1. Si(100)-(2×1) with the dangling bond of every dimer atom saturated by one H, Cl atom (in Cl2HMoO; bonded to Mo; one of 2 alike) of reacted MoO2Cl2 (split into Cl2HMoO (with H from the slab, on Si) and O (on Si)), coverage 0.85 per nm²: r²SCAN on r²SCAN+rVV10 geometries (remark: other products may be lower; less sure, as electrons probably drifted into a level that the hole pulls down) Bader charge of Cl (with the core hole, counting its charge) 0.10 e, adsorbate's gain of Bader electrons with the core hole (which overstates the charge transfer) 0.40
2. bare Ru(0001) surface, Cl atom (bonded to Nb, and to 2 Ru of the surface; one of 2 alike) of intact adsorbed NbCl5, coverage 0.99 per nm²: r²SCAN on r²SCAN+rVV10 geometries Bader charge of Cl (ground state) -0.52 e, Bader charge of Cl (with the core hole, counting its charge) -0.05 e, adsorbate's gain of Bader electrons with the core hole (which overstates the charge transfer) 0.67
3. bare Rh(111) surface, Cl atom (in ClMoO2; bonded to Mo) of the adsorbed product of the step MoO2Cl2 → MoO2Cl* + Cl*, coverage 1.01 per nm²: r²SCAN on r²SCAN+rVV10 geometries (remark: the product may have lower forms) Bader charge of Cl (ground state) -0.51 e, Bader charge of Cl (with the core hole, counting its charge) 0.04 e, adsorbate's gain of Bader electrons with the core hole (which overstates the charge transfer) 0.73
4. gaseous hexachlorodisilane (Si2Cl6), Cl atom (bonded to Si; one of 6 alike), isolated molecule: r²SCAN on r²SCAN+rVV10 geometries Bader charge of Cl (ground state) -0.73 e, Bader charge of Cl (with the core hole, counting its charge) 0.03 e
5. bare Co(0001) surface, Cl atom (bonded to Mo) of intact adsorbed MoCl5, coverage 1.19 per nm²: r²SCAN on r²SCAN+rVV10 geometries (remark: at best metastable, as a reacted form is lower) Bader charge of Cl (ground state) -0.52 e
6. amorphous SiO2 after drying, with 1.4 free OH/nm² and exposed, strained Si centers, Cl atom (in AlCl2; bonded to Al) of reacted AlCl3 (split into AlCl2 (on O) and Cl (on Si)), coverage 0.69 per nm²: r²SCAN on r²SCAN+rVV10 geometries (remark: one small patch, and a learned potential made the glass; the surface is metastable, as it has a lower form; other products may be lower) Bader charge of Cl (ground state) -0.80 e, Bader charge of Cl (with the core hole, counting its charge) 0.03 e, adsorbate's gain of Bader electrons with the core hole (which overstates the charge transfer) 0.14
7. hydroxylated α-Al2O3(0001) slab carrying 15.3 bridging OH groups per square nanometer of surface, Cl atom (bonded to Mo; accepting an H bond from O) of intact adsorbed MoOCl4, coverage 0.73 per nm²: r²SCAN on r²SCAN+rVV10 geometries (remark: a bond of the surface opens) Bader charge of Cl (ground state) -0.61 e
8. β-Si3N4(0001) slab terminated by 6.0 NH2 and 6.0 NH per square nanometer of surface, Cl atom (no bond to the surface; accepting 5 H bonds from N) of reacted HCl (split into Cl (with no bond to the surface) and H (on N)), coverage 0.67 per nm²: r²SCAN on r²SCAN+rVV10 geometries (remark: other products may be lower) Bader charge of Cl (ground state) -0.78 e, Bader charge of Cl (with the core hole, counting its charge) 0.02 e, adsorbate's gain of Bader electrons with the core hole (which overstates the charge transfer) 0.20